DFT (r2SCAN) predicts that the ordered HgS0.6Te0.4(11-20) surface (R3m) (4.4 Å thick film) has an electron affinity χ of 3.82 eV.
DFT-PBEsol gives CuAl3Sc4 (Im-3m) a DOS within ~0.4 eV of EF of 0.688 states/eV per atom.
MACE-MPA-0 (machine-learned potential) gives a neutral germanium vacancy in B20 rhodium monogermanide (Rh-rich limit, 32-atom supercell) a formation energy E_f of 0.22 eV.
DFT-PBE predicts that the CoReP(010) surface (Pnma) (5.7 Å thick film) has a work function of 5.08 eV.